Computed values

Within PBE0-D3(BJ)/SMD//B3LYP-D4, the aqueous cleavage of the Si-N bond of SiF2-NH in the ring SiF2NH(SiH2NH) (a cluster model of silicon nitride) by water (3 further explicit waters, in pure water, associative path) (remark: this method missed its lab check) is found to have a relative Gibbs energy of the post-reaction complex (25 °C, separated reactants as zero) of -112.8 kJ mol⁻¹.
Within LC-ωPBE-D3(BJ)/SMD//B3LYP-D4, the cleavage of the Si–Si bond in the Si cluster model Si(SiH$_3$)(OH)$_2$-SiH$_3$ by aqueous F⁻ (explicit solvation by 6 further H2O, 1 mol dm⁻³ etchant, by an associative mechanism) (remark: this method missed its lab check) is found to have a relative Gibbs energy of the post-reaction complex (25 °C, separated reactants as zero) of -85.6 kJ mol⁻¹.
Si–Si bond cleavage in the silicon cluster model SiH$_2$(OH)-SiH$_3$ by OH⁻ in the presence of N(CH$_3$)$_4$⁺ in aqueous solution (associative mechanism, 3 additional explicit waters, preformed etchant complex at 1 mol/L) was studied in PBE0-D3(BJ)/SMD//B3LYP-D4 (remark: this method missed its lab check), where its relative Gibbs energy of the post-reaction complex (25 °C, separated reactants as zero) equals -98.6 kJ mol⁻¹.
the aqueous cleavage of the Si-N bond of Si(OH)3-NHSiH3 (a cluster model of silicon nitride) by HF2⁻ (1 further explicit water, etchant at 1 mol/L, associative path) was studied in DLPNO-CCSD(T)/CBS//B3LYP-D4 plus ωB97M-V/SMD solvation (remark: this method missed its lab check; with so few waters the separated reactants lie too high, so the etchant seems too reactive), where its relative Gibbs energy of the post-reaction complex (25 °C, separated reactants as zero) equals -24.6 kJ mol⁻¹.
Within ωB97M-V/C-PCM//B3LYP-D4, the cleavage of the Si–Si bond in the Si cluster model Si(OH)$_3$-SiH$_2$F by HF in water (explicit solvation by 3 further H2O, 1 mol dm⁻³ etchant, by an associative mechanism) (remark: this method missed its lab check) is found to have a relative Gibbs energy of the post-reaction complex (25 °C, separated reactants as zero) of -127.2 kJ mol⁻¹.
Within LC-ωPBE-D3(BJ)/SMD//B3LYP-D4, the aqueous cleavage of the Ti-N bond of Ti(OH)3-NHTi(OH)3 (a cluster model of the oxidised surface of a nitride of Ti) by H2SO4 (3 further explicit waters, etchant at 1 mol/L, its parts already together, a path on which the metal first binds the new group) (remark: this method missed its lab check; includes the metal's uptake of water; the metal may hold too few waters; forms with a further bridge, which can be much lower, were left out) is found to have a relative Gibbs energy of the post-reaction complex (25 °C, separated reactants as zero) of -151.7 kJ mol⁻¹.
F⁻-induced Si–N bond scission in SiF$_3$-N(SiH$_3$)$_2$ (a cluster representing silicon nitride) in water (explicit solvation by 2 further H2O, 1 mol dm⁻³ etchant, by an associative mechanism) was studied in r2SCAN-D4/SMD//B3LYP-D4 (remark: this method missed its lab check), where its relative Gibbs energy of the post-reaction complex (25 °C, separated reactants as zero) equals -73.0 kJ mol⁻¹.
the aqueous cleavage of the Si-O bond of Si(C(CH$_3$)$_3$)(OH)$_2$-OSiH$_3$ (a cluster model of a low-k film or a silane's monolayer) by H$_3$PO$_4$ (explicit solvation by 3 further H2O, 1 mol dm⁻³ etchant, by an associative mechanism) was studied in PBE0-D3(BJ)/SMD//B3LYP-D4 (remark: this method missed its lab check), where its relative Gibbs energy of the post-reaction complex (25 °C, separated reactants as zero) equals 16.9 kJ mol⁻¹.
Within PBE0-D3(BJ)/SMD//B3LYP-D4, HF attack on a TaO(OH)$_2$-OTaO(OH)$_2$ cluster representing Ta$_2$O$_5$ with Ta–O bond rupture in aqueous medium (6 added explicit waters, c(etchant) = 1 mol/L, via initial addition of the new group to the metal) (remark: this method missed its lab check; includes the metal's uptake of water; the metal may hold too few waters; forms with a further bridge, which can be much lower, were left out) is found to have a relative Gibbs energy of the post-reaction complex (25 °C, separated reactants as zero) of -75.4 kJ mol⁻¹.
the Si(OH)$_3$-GeH$_3$ + OH⁻ + N(CH$_3$)$_4$⁺ reaction (aqueous, Si-Ge cleavage, SiGe cluster model) (associative mechanism, 3 additional explicit waters, preformed etchant complex at 1 mol/L) was studied in r2SCAN-D4/SMD//B3LYP-D4 (remark: this method missed its lab check), where its relative Gibbs energy of the post-reaction complex (25 °C, separated reactants as zero) equals -108.8 kJ mol⁻¹.
Within LC-ωPBE-D3(BJ)/SMD//B3LYP-D4, the aqueous cleavage of the Si-N bond of SiF2-NH in the ring SiF2NH(SiH2NH) (a cluster model of silicon nitride) by water (helped by H3PO4) (3 further explicit waters, etchant at 1 mol/L, associative path) (remark: this method missed its lab check) is found to have a relative Gibbs energy of the post-reaction complex (25 °C, separated reactants as zero) of -107.7 kJ mol⁻¹.
the Ge-O hydrolysis step in acidic wet etching of GeO$_2$ (modeled by the Ge(OH)$_3$-OGe(OH)$_3$ cluster) with aqueous H$_3$O⁺ (1 extra explicit H2O, 1 M etchant, associative mechanism) was studied in r2SCAN-D4/SMD//B3LYP-D4 (remark: this method missed its lab check; with so few waters the separated reactants lie too high, so the etchant seems too reactive), where its relative Gibbs energy of the post-reaction complex (25 °C, separated reactants as zero) equals 26.0 kJ mol⁻¹.
Within ωB97M-V/C-PCM//B3LYP-D4, the aqueous reaction Al(OH)$_2$(H$_2$O)-OSi(OH)$_3$ + HF (Al–O cleavage, Al silicate cluster model) (3 added explicit waters, c(etchant) = 1 mol/L, via initial addition of the new group to the metal) (remark: this method missed its lab check; includes the metal's uptake of water; the metal may hold too few waters; forms with a further bridge, which can be much lower, were left out) is found to have a relative Gibbs energy of the post-reaction complex (25 °C, separated reactants as zero) of -39.9 kJ mol⁻¹.
Within ωB97M-V/SMD//B3LYP-D4, the aqueous cleavage of the Si-O bond of Si(OH)-O at a corner of the cube Si8O12, whose other corners bear H (a cluster model of SiO2) by H3PO4 (explicit solvation by 3 further H2O, 1 mol dm⁻³ etchant, by an associative mechanism) (remark: this method missed its lab check) is found to have a relative Gibbs energy of the post-reaction complex (25 °C, separated reactants as zero) of 26.1 kJ mol⁻¹.
Within r2SCAN-D4/SMD//B3LYP-D4, the aqueous cleavage of the Si-Ge bond of Si(GeH3)(OH)2-GeH3 (a cluster model of SiGe) by F⁻ (6 further explicit waters, etchant at 1 mol/L, associative path) (remark: this method missed its lab check) is found to have a relative Gibbs energy of the post-reaction complex (25 °C, separated reactants as zero) of -75.5 kJ mol⁻¹.